First-principles data

formula & space group & system & theory & atomic volume [Å³ per atom] \\
\hline
Hf$_3$Pd$_2$Sn$_3$ & P-62m, no. 189 & - & HSE06 hybrid DFT & 20.4 \\
PbBi$_3$Fe$_3$TiO$_{12}$ & R3, no. 146 & - & HSE06 hybrid DFT & 12.7 \\
In$_4$AlP$_3$Sb$_2$ & Imm2, no. 44 & pressure: 4 GPa & PET-MAD-S 1.6 (machine-learned potential) & 26.3 \\
Ba$_2$Sc$_2$O$_5$ & Pbam, no. 55 & pressure: 2 GPa & DFT (PBEsol) & 15.0 \\